W5V4Nb in P4/mmm, No. 123, (110) surface, 8.7 Å thick film / r²SCAN / density of states within about 0.2 eV of the Fermi level: 0.838 states/eV per atom
CoRhMgSi in F-43m, No. 216 / r²SCAN / density of states within about 0.2 eV of the Fermi level: 0.388 states/eV per atom / mean Fermi velocity: 3.540 10⁵ m/s
B1 scandium monoselenide, (110) surface, 3.8 Å thick film / LDA / density of states within about 0.2 eV of the Fermi level: 1.080 states/eV per atom
Mg3ZnAl3Ge2 in P-62m, (10-10) surface, 11.7 Å film / r²SCAN (remark: doubtful) / density of states within about 0.2 eV of the Fermi level: 0.253 states/eV per atom